Cd5B3O9Cl (space group Cm), neutral cadmium interstitial, 36-atom supercell; DD-r2SCANH; calculated widest gap near the Fermi level: 3.228 eV; calculated gap between filled and empty levels: 3.228 eV